Relaxed structures from a DFT study of interstitial Si at the C core of the 90° Shockley partial in SiC (F-43m)

They can include metastable forms and reference structures, such as a clean host or a free molecule. Learned potentials proposed many of the starting structures, and made any amorphous part.

The defect in the dipole's cell (C288Si289, charge +2), relaxed in r2SCAN:
577
Lattice="15.0888 -15.1411 0.0158 16.9147 15.1411 -0.0209 0 0 12.3218" pbc="T T T"
C 8.462 -7.854 0.007
Si 15.605 -7.262 0.006
C 15.62 -5.378 0.007
C 20.898 -5.409 0.006
Si 17.397 -4.769 0.007
Si 22.661 -4.815 0.006
Si 6.6 -4.701 0.007
C 22.66 -2.954 0.009
C 17.466 -2.896 0.009
C 27.831 -2.863 0.001
C 6.524 -2.807 0.005
C 12.173 -2.818 0.003
Si 19.247 -2.308 0.006
Si 24.371 -2.266 0.031
Si 2.882 -2.204 0.008
Si 14.005 -2.198 0.006
C 19.292 -0.471 0.008
C 2.638 -0.313 0.028
C 14.257 -0.313 0.008
C 24.272 -0.35 0.024
Si 0.831 0.323 0.002
Si 16.057 0.321 0.001
Si 6.051 0.365 0.022
C 16.283 2.207 0.003
C 11.068 2.351 -0.005
Si 18.099 2.827 0.003
Si 23.691 2.826 -0.002
Si 12.825 2.909 0.002
C 18.167 4.719 0.001
C 23.613 4.719 0
C 12.867 4.774 0.003
Si 19.971 5.327 0.001
Si 14.633 5.386 0.001
Si 25.402 5.378 -0.011
C 19.978 7.233 -0.003
C 9.341 7.252 -0.009
C 14.637 7.265 0
Si 11.105 7.864 0.001
Si 16.405 7.889 -0.005
Si 21.763 7.876 -0.002
C 11.079 9.731 0.007
C 16.365 9.778 -0.009
C 21.734 9.781 -0.009
Si 12.822 10.389 -0.005
Si 18.133 10.403 -0.012
C 18.038 12.295 -0.018
Si 10.909 0.511 0.128
Si 8.796 0.515 1.181
Si 25.182 0.422 1.375
C 13.081 -12.922 1.547
C 14.756 -10.403 1.548
C 20.04 -10.371 1.532
Si 16.517 -9.776 1.548
Si 11.192 -9.746 1.549
C 16.488 -7.894 1.547
C 21.778 -7.883 1.538
C 11.154 -7.85 1.544
Si 18.252 -7.272 1.547
Si 23.547 -7.287 1.544
Si 12.944 -7.236 1.548
C 18.26 -5.399 1.549
C 23.533 -5.429 1.549
C 7.549 -5.298 1.544
C 12.959 -5.341 1.549
Si 9.362 -4.661 1.509
Si 14.755 -4.732 1.549
C 9.398 -2.73 1.454
Si 11.314 -2.154 1.529
Si 16.645 -2.222 1.55
Si 26.962 -2.235 1.542
C 26.855 -0.333 1.498
Si 18.661 0.296 1.547
Si 30.212 0.325 1.523
C 3.273 2.225 1.534
C 13.644 2.225 1.542
C 18.989 2.169 1.528
C 24.657 2.236 1.546
C 8.451 2.325 1.471
Si 20.869 2.738 1.513
Si 4.991 2.904 1.516
Si 15.428 2.853 1.542
Si 26.437 2.89 1.541
Si 10.203 2.957 1.528
C 15.499 4.739 1.539
C 20.881 4.663 1.525
C 10.223 4.804 1.537
C 26.326 4.765 1.532
Si 22.685 5.312 1.545
Si 6.703 5.402 1.509
Si 11.992 5.395 1.54
Si 17.283 5.362 1.536
C 22.68 7.239 1.538
C 11.987 7.262 1.543
C 17.295 7.254 1.534
Si 13.749 7.889 1.537
Si 19.079 7.878 1.532
C 13.709 9.771 1.534
C 19.045 9.777 1.53
Si 15.465 10.404 1.529
Si 20.823 10.42 1.529
C 15.373 12.293 1.52
Si 17.12 12.93 1.521
C 16.917 14.823 1.52
Si 14.841 -12.29 1.55
Si 7.552 -7.229 1.552
Si 20.026 -4.805 1.551
Si 25.286 -4.811 1.553
C 20.063 -2.938 1.556
C 25.248 -2.927 1.562
C 3.829 -2.821 1.553
C 14.841 -2.841 1.554
Si 21.809 -2.378 1.552
Si 5.61 -2.155 1.566
C 22.032 -0.533 1.631
C 5.344 -0.264 1.612
C 11.72 -0.295 1.589
C 16.848 -0.332 1.551
Si 3.488 0.342 1.563
Si 13.473 0.337 1.56
Si 23.618 -0.416 2.585
C 9.08 -0.276 2.91
Si 8.586 -2.112 3.027
Si 7.586 2.955 3.019
C 7.587 4.804 3.045
C 15.734 -12.927 3.092
Si 17.479 -12.287 3.093
C 12.088 -10.393 3.09
C 17.406 -10.407 3.088
Si 13.863 -9.767 3.09
Si 19.156 -9.768 3.083
C 8.45 -7.875 3.091
C 13.831 -7.877 3.087
C 19.13 -7.9 3.086
Si 15.609 -7.258 3.088
Si 20.89 -7.292 3.084
Si 10.244 -7.221 3.082
C 15.627 -5.37 3.088
C 20.882 -5.438 3.091
C 10.25 -5.297 3.072
Si 22.645 -4.877 3.098
Si 17.404 -4.753 3.089
Si 12.07 -4.702 3.088
Si 6.65 -4.647 3.089
C 22.626 -3.041 3.106
C 17.481 -2.866 3.092
C 27.84 -2.866 3.079
C 12.139 -2.802 3.099
C 6.645 -2.676 3.09
Si 24.377 -2.524 3.149
Si 19.255 -2.257 3.092
Si 2.874 -2.206 3.086
Si 13.989 -2.194 3.096
C 19.419 -0.367 3.095
C 2.645 -0.312 3.089
C 14.245 -0.308 3.118
C 29.384 -0.315 3.072
Si 21.169 0.244 3.07
Si 0.845 0.323 3.077
Si 16.045 0.323 3.102
Si 27.586 0.326 3.064
Si 10.854 0.358 3.097
C 21.692 2.1 3.089
C 11.015 2.245 3.062
C 16.284 2.208 3.079
C 27.324 2.219 3.081
C 5.834 2.346 3.068
Si 23.627 2.695 3.122
Si 18.098 2.832 3.069
Si 12.791 2.866 3.076
Si 29.098 2.857 3.074
C 23.584 4.641 3.092
C 12.849 4.746 3.078
C 18.169 4.724 3.071
Si 19.974 5.332 3.063
Si 25.382 5.345 3.077
Si 9.348 5.409 3.071
Si 14.623 5.371 3.077
C 19.987 7.244 3.067
C 9.34 7.263 3.076
C 14.63 7.254 3.075
Si 11.104 7.873 3.081
Si 16.401 7.882 3.073
Si 21.778 7.891 3.072
C 11.076 9.744 3.086
C 16.362 9.772 3.068
C 21.765 9.818 3.068
Si 12.825 10.388 3.074
Si 18.129 10.4 3.067
C 18.033 12.292 3.062
Si 14.482 12.931 3.061
Si 6.008 0.501 3.201
C 23.431 -0.321 4.314
Si 8.119 0.52 4.27
C 26.712 -0.36 4.548
C 13.08 -12.927 4.637
Si 14.841 -12.292 4.635
C 14.754 -10.404 4.631
C 20.04 -10.369 4.632
Si 11.171 -9.768 4.628
Si 16.518 -9.774 4.63
C 11.145 -7.865 4.622
C 16.489 -7.89 4.628
C 21.78 -7.885 4.623
Si 18.255 -7.265 4.626
Si 23.548 -7.288 4.636
Si 7.546 -7.235 4.63
Si 12.937 -7.244 4.625
C 18.266 -5.388 4.629
C 23.54 -5.433 4.641
C 7.546 -5.305 4.63
C 12.958 -5.349 4.624
Si 20.033 -4.789 4.631
Si 9.357 -4.667 4.624
Si 14.756 -4.733 4.628
C 20.078 -2.915 4.636
C 3.814 -2.837 4.62
C 14.847 -2.844 4.631
C 9.39 -2.735 4.623
Si 26.959 -2.25 4.614
Si 5.581 -2.159 4.626
Si 16.648 -2.214 4.632
C 22.007 -0.483 4.605
C 16.864 -0.327 4.638
Si 3.434 0.337 4.644
Si 18.648 0.308 4.637
Si 30.224 0.321 4.606
C 3.269 2.226 4.622
C 13.632 2.227 4.622
C 18.944 2.19 4.618
C 8.444 2.323 4.556
Si 20.785 2.803 4.61
Si 26.386 2.831 4.631
Si 4.989 2.909 4.623
Si 10.199 2.914 4.598
Si 15.425 2.852 4.619
C 15.497 4.738 4.618
C 20.852 4.701 4.611
C 26.3 4.726 4.616
C 10.22 4.776 4.606
Si 22.664 5.317 4.617
Si 6.705 5.399 4.597
Si 11.987 5.385 4.617
Si 17.283 5.36 4.613
C 22.673 7.241 4.612
C 11.985 7.255 4.619
C 17.294 7.251 4.612
Si 13.749 7.88 4.615
Si 19.077 7.873 4.609
C 13.712 9.758 4.609
C 19.042 9.77 4.606
Si 15.467 10.397 4.608
Si 20.818 10.411 4.607
C 15.377 12.287 4.601
Si 17.124 12.927 4.604
C 16.935 14.823 4.603
Si 25.296 -4.826 4.664
C 25.268 -2.957 4.691
Si 21.837 -2.373 4.651
Si 11.275 -2.157 4.654
C 5.192 -0.289 4.68
C 11.551 -0.268 4.697
Si 13.412 0.347 4.654
C 24.602 2.148 4.718
Si 24.99 0.295 5.091
C 7.83 -0.287 5.984
Si 8.316 -2.148 6.101
C 29.374 -0.335 6.131
Si 21.295 0.266 6.15
Si 27.576 0.264 6.103
C 21.659 2.148 6.141
C 5.883 2.254 6.147
Si 7.592 2.939 6.107
C 7.586 4.79 6.13
Si 9.35 5.39 6.147
C 21.733 9.78 6.148
Si 18.133 10.399 6.149
C 18.04 12.291 6.146
Si 14.476 12.91 6.139
C 15.735 -12.927 6.175
Si 17.477 -12.284 6.175
C 12.068 -10.411 6.169
C 17.409 -10.399 6.17
Si 13.85 -9.776 6.17
Si 19.157 -9.746 6.165
C 8.444 -7.882 6.171
C 13.824 -7.882 6.167
C 19.139 -7.874 6.165
Si 15.606 -7.257 6.168
Si 20.906 -7.261 6.164
Si 10.241 -7.24 6.162
C 15.627 -5.368 6.169
C 20.919 -5.387 6.168
C 10.263 -5.328 6.152
Si 22.693 -4.796 6.182
Si 6.599 -4.702 6.168
Si 12.077 -4.717 6.165
Si 17.409 -4.744 6.17
C 17.491 -2.855 6.172
C 22.74 -2.908 6.183
C 27.84 -2.903 6.152
C 6.525 -2.808 6.166
C 12.169 -2.822 6.166
Si 2.884 -2.206 6.171
Si 14.002 -2.2 6.171
Si 19.273 -2.233 6.173
C 2.646 -0.315 6.195
C 14.252 -0.313 6.175
C 19.489 -0.344 6.156
Si 0.844 0.322 6.174
Si 16.049 0.323 6.172
Si 6.053 0.366 6.185
C 16.272 2.21 6.165
C 27.29 2.161 6.163
C 11.068 2.35 6.155
Si 18.079 2.839 6.162
Si 23.533 2.76 6.193
Si 29.07 2.836 6.157
Si 12.827 2.91 6.161
C 18.16 4.727 6.159
C 23.552 4.678 6.165
C 12.868 4.775 6.161
Si 19.959 5.343 6.155
Si 25.359 5.333 6.155
Si 14.635 5.384 6.16
C 9.343 7.242 6.153
C 19.973 7.241 6.153
C 14.636 7.263 6.158
Si 11.106 7.857 6.166
Si 16.406 7.885 6.155
Si 21.761 7.876 6.152
C 11.081 9.72 6.182
C 16.365 9.772 6.151
Si 12.827 10.365 6.151
Si 24.51 -2.307 6.293
Si 10.914 0.511 6.285
C 25.103 -0.49 6.806
Si 8.792 0.515 7.349
C 26.604 -0.489 7.513
C 9.397 -2.733 7.616
C 22.093 -0.39 7.632
C 8.451 2.322 7.632
C 13.078 -12.934 7.705
Si 14.837 -12.293 7.71
C 14.752 -10.406 7.708
C 20.041 -10.37 7.693
Si 11.142 -9.8 7.708
Si 16.516 -9.772 7.708
C 11.131 -7.885 7.705
C 16.492 -7.887 7.707
C 21.778 -7.886 7.699
Si 12.929 -7.254 7.708
Si 18.259 -7.256 7.706
Si 23.547 -7.298 7.706
Si 7.546 -7.232 7.712
C 23.538 -5.453 7.71
C 12.954 -5.352 7.71
C 18.278 -5.376 7.706
C 7.547 -5.3 7.704
Si 20.049 -4.763 7.707
Si 9.36 -4.665 7.67
Si 14.755 -4.733 7.711
C 20.115 -2.879 7.702
C 3.83 -2.822 7.714
C 14.847 -2.839 7.716
Si 21.885 -2.28 7.704
Si 26.965 -2.329 7.708
Si 5.611 -2.155 7.727
Si 11.311 -2.156 7.691
Si 16.655 -2.21 7.713
C 16.876 -0.322 7.714
Si 3.492 0.342 7.727
Si 13.471 0.341 7.725
Si 18.684 0.31 7.705
Si 30.193 0.314 7.677
C 3.277 2.225 7.696
C 13.644 2.227 7.706
C 18.95 2.194 7.704
Si 26.282 2.731 7.696
Si 20.787 2.807 7.701
Si 4.993 2.905 7.678
Si 15.43 2.855 7.71
Si 10.204 2.954 7.691
C 15.499 4.741 7.704
C 20.852 4.705 7.7
C 26.253 4.668 7.689
C 10.224 4.799 7.699
Si 22.658 5.333 7.707
Si 6.703 5.401 7.67
Si 11.993 5.39 7.702
Si 17.285 5.362 7.704
C 11.989 7.253 7.707
C 17.296 7.253 7.699
C 22.67 7.251 7.696
Si 13.75 7.881 7.7
Si 19.079 7.876 7.697
C 13.71 9.76 7.699
C 19.046 9.775 7.693
Si 15.465 10.396 7.691
Si 20.824 10.419 7.69
C 15.372 12.282 7.682
Si 17.116 12.925 7.683
C 16.907 14.819 7.68
Si 25.287 -4.843 7.758
C 25.262 -3.005 7.818
C 5.348 -0.264 7.774
C 11.715 -0.294 7.752
C 24.376 2.112 7.763
Si 23.854 0.241 7.938
C 9.081 -0.277 9.074
Si 27.442 0.273 9.137
C 15.735 -12.928 9.248
C 12.068 -10.415 9.243
C 17.406 -10.405 9.247
Si 13.849 -9.778 9.245
Si 19.157 -9.764 9.242
C 8.447 -7.878 9.248
C 13.826 -7.885 9.246
C 19.132 -7.894 9.243
Si 15.608 -7.258 9.246
Si 20.892 -7.281 9.24
Si 10.239 -7.227 9.241
C 15.632 -5.368 9.247
C 20.89 -5.425 9.243
C 10.25 -5.3 9.231
Si 22.655 -4.857 9.239
Si 12.069 -4.704 9.248
Si 17.415 -4.743 9.247
Si 6.65 -4.645 9.25
C 22.653 -3.035 9.225
C 17.504 -2.855 9.247
Si 2.873 -2.207 9.247
Si 19.29 -2.233 9.244
Si 8.586 -2.112 9.189
C 2.641 -0.313 9.248
C 19.521 -0.346 9.24
C 29.303 -0.331 9.181
Si 0.84 0.322 9.232
Si 21.323 0.262 9.19
C 21.676 2.144 9.245
C 11.015 2.244 9.225
C 27.277 2.172 9.204
C 5.835 2.346 9.229
Si 29.062 2.829 9.211
Si 12.792 2.866 9.241
Si 7.586 2.954 9.182
C 12.849 4.744 9.242
C 18.17 4.726 9.248
C 7.587 4.802 9.205
Si 25.365 5.34 9.233
Si 9.348 5.404 9.234
Si 14.623 5.371 9.243
C 19.986 7.247 9.241
C 9.34 7.255 9.238
C 14.63 7.254 9.241
Si 16.401 7.881 9.238
Si 21.776 7.898 9.237
C 16.362 9.77 9.233
C 21.764 9.822 9.23
Si 12.823 10.369 9.246
Si 18.129 10.398 9.23
C 18.032 12.29 9.223
Si 14.468 12.919 9.216
Si 17.479 -12.286 9.252
C 27.84 -2.891 9.26
C 12.141 -2.802 9.259
C 6.645 -2.675 9.251
Si 24.34 -2.354 9.334
Si 13.993 -2.194 9.256
C 14.252 -0.307 9.279
Si 16.06 0.326 9.26
Si 10.852 0.359 9.262
C 16.287 2.211 9.253
Si 18.102 2.835 9.256
Si 23.548 2.784 9.287
C 23.557 4.696 9.26
Si 19.973 5.337 9.252
Si 11.107 7.857 9.252
C 11.084 9.712 9.27
Si 6.008 0.501 9.364
C 23.841 -0.533 9.656
Si 8.119 0.519 10.434
C 22.358 -0.539 10.481
Si 21.87 -2.348 10.746
C 26.742 -0.347 10.733
Si 30.187 0.319 10.732
C 8.443 2.323 10.717
C 16.913 14.823 10.745
C 13.07 -12.929 10.773
Si 14.835 -12.295 10.784
C 14.752 -10.407 10.786
C 20.038 -10.369 10.79
Si 11.176 -9.763 10.783
Si 16.516 -9.775 10.786
C 11.149 -7.861 10.78
C 16.489 -7.891 10.787
C 21.778 -7.884 10.78
Si 18.256 -7.265 10.783
Si 23.545 -7.283 10.791
Si 7.55 -7.226 10.789
Si 12.94 -7.243 10.784
C 18.271 -5.387 10.787
C 23.531 -5.429 10.794
C 7.548 -5.299 10.789
C 12.961 -5.348 10.783
Si 20.042 -4.783 10.782
Si 25.282 -4.806 10.814
Si 9.359 -4.663 10.783
Si 14.759 -4.734 10.786
C 20.099 -2.902 10.784
C 25.238 -2.94 10.843
C 3.813 -2.837 10.782
C 14.853 -2.844 10.788
C 9.391 -2.733 10.784
Si 5.58 -2.157 10.787
Si 11.277 -2.154 10.814
Si 16.659 -2.22 10.787
Si 26.937 -2.245 10.782
C 5.188 -0.289 10.839
C 16.889 -0.331 10.791
Si 3.431 0.336 10.802
Si 13.413 0.348 10.814
Si 18.715 0.304 10.776
Si 24.962 0.295 10.814
C 3.268 2.225 10.781
C 13.633 2.228 10.786
C 18.989 2.18 10.803
C 24.61 2.184 10.781
Si 20.852 2.756 10.808
Si 26.388 2.842 10.757
Si 4.988 2.908 10.783
Si 10.199 2.914 10.761
Si 15.425 2.852 10.787
C 15.496 4.739 10.784
C 20.874 4.679 10.798
C 26.309 4.737 10.767
C 10.22 4.776 10.77
Si 22.671 5.344 10.792
Si 6.703 5.4 10.755
Si 11.988 5.381 10.783
Si 17.283 5.361 10.784
C 11.989 7.246 10.787
C 17.294 7.252 10.779
C 22.674 7.258 10.78
Si 13.749 7.881 10.783
Si 19.077 7.874 10.779
C 13.712 9.761 10.783
C 19.042 9.771 10.771
Si 15.465 10.401 10.771
Si 20.818 10.412 10.77
C 15.373 12.291 10.76
Si 17.119 12.929 10.76
C 11.553 -0.266 10.858
C 7.825 -0.286 12.141
C 15.727 -12.928 12.329
Si 17.472 -12.286 12.332
C 12.086 -10.391 12.326
C 17.405 -10.403 12.329
Si 13.861 -9.768 12.328
Si 19.153 -9.751 12.324
C 13.828 -7.878 12.327
C 19.132 -7.884 12.325
Si 20.897 -7.273 12.321
Si 10.256 -7.22 12.321
C 10.27 -5.315 12.311
Si 12.083 -4.709 12.324
Si 8.316 -2.146 12.261
C 29.396 -0.319 12.287
Si 22.451 0.237 12.257
Si 27.621 0.32 12.255
C 21.897 2.103 12.313
C 27.323 2.215 12.301
C 5.882 2.255 12.307
Si 7.591 2.941 12.268
Si 29.097 2.857 12.302
C 7.585 4.793 12.29
Si 9.348 5.396 12.307
Si 14.477 12.927 12.297
